Formula; Symmetry; Method; Remark; Formation energy [eV/atom]
In4SnTe4; Pa-3; rev-vdW-DF2; doubtful: it includes the strain energy of another functional's geometry; -0.23
HgGaSbTe; R3m; rSCAN; -; -0.21